## FeCoAl2 [Fm-3m], at p = 5 GPa
EAM (force field) results
lowest optical-branch frequency at the BZ center (negative for an imaginary mode): 207.6 1/cm